formula & space group & system & theory & remark & result \\
\hline
Sn$_{3}$VSSe$_{7}$ & Cm & 2D sheet, 1 layer & r2SCAN+D3(BJ) & - & density of states within about 0.2 eV of the Fermi level 0.177 states/eV per atom; spin polarisation near the Fermi level 43.56 %; largest spin moment on one atom 1.256 μB \\
LaAgGeTe3 & P21/m & neutral Te vacancy (next to 1 Ag, 2 Ge and 3 La), 24-atom cell, from the pure elements & r2SCAN & - & defect formation energy 2.42 eV \\
CuPd$_{2}$Ta & I4/mmm & (100) slab, 7.7 Å film & mBEEF & doubtful: it includes the strain energy of another functional's geometry & surface energy 2.11 J/m² \\
Sc2RuNi & Fm-3m & - & PBEsol+DMFT & - & largest lasting moment of a d shell in the paramagnet 0.088 μB; largest instantaneous moment of a d shell 1.415 μB; mass enhancement of the quasiparticles 1.205 \\
ScY$_{2}$N$_{3}$ & Cmc2$_{1}$ & Cu$_{i}$[0] center, 36-atom cell & mBEEF & - & calculated widest gap near the Fermi level 1.191 eV; calculated gap between filled and empty levels 0.000 eV \\
ordered Ga$_{0.4}$Al$_{0.6}$P$_{0.2}$As$_{0.8}$ & R3m & (11-20) slab, 8.0 Å film & SCAN+rVV10 & doubtful: it includes the strain energy of another functional's geometry & surface energy 0.92 J/m² \\
CdBa$_{2}$Sb$_{2}$ & Cmc2$_{1}$ & - & LDA & - & mean electron mass 0.11 electron masses \\
Cu$_{2}$Ag$_{5}$ & C2/m & (100) slab, 14.2 Å film & r2SCAN+D4 & - & density of states within about 0.2 eV of the Fermi level 0.284 states/eV per atom \\
ZrSnTe3S & - & sheet & HSE12s & doubtful: this k-mesh is coarse for a metal & work function 5.39 eV \\
NiTiBaAs$_{2}$ & I-4m2 & (100) slab, 10.0 Å film & r2SCAN & - & mean distance to the nearest neighbour 2.595 Å; distance between the film's outermost nuclei 8.303 Å; shortest distance between two atoms 2.328 Å \\
ordered In$_{0.6}$Ga$_{0.4}$As$_{0.8}$Sb$_{0.2}$ & R3m & (11-20) slab, 6.4 Å film & PBEsol & - & electron affinity 4.61 eV \\
NiMgP$_{2}$O$_{7}$ & C2 & S$_{O}$ center (site 1 of 4), 1 in 21 & HSE06 & - & calculated widest gap near the Fermi level 5.003 eV; calculated gap between filled and empty levels 5.003 eV; net spin moment of the cell 6 μB; largest spin moment on one atom 1.775 μB \\
ordered FrZn$_{0.5}$Cd$_{0.5}$Sb$_{0.75}$As$_{0.25}$ & Imm2 & - & PET-MAD-S 1.6 (machine-learned potential) & - & bulk modulus 23 GPa \\
Bi$_{2}$S$_{3}$O$_{12}$ & C2/c & Ti$_{Bi}$ center, 1 in 4 & HSE06 & - & calculated gap between filled and empty levels 3.302 eV; net spin moment of the cell 1 μB \\
SnFe$_{2}$ScO$_{6}$ & R3 & Bi$_{Sn}$ center, 1 in 4 & r2SCAN & - & lattice constant a 5.280 Å; lattice constant c 14.00 Å; mean distance from the doped site to its 6 nearest neighbours 2.310 Å; change in volume per atom 1.104 % \\
AgRbS$_{3}$ & C2/c & - & PET-OMat-S+D3(BJ) (machine-learned potential) & - & shear modulus (Hill average) 7.02 GPa; Young's modulus (Hill average) 18.87 GPa; highest zone-centre vibration of the computed cell 410.5 cm⁻¹; Poisson's ratio (Hill average) 0.343; longitudinal speed of sound in a polycrystal 2.800 km/s; transverse speed of sound in a polycrystal 1.368 km/s \\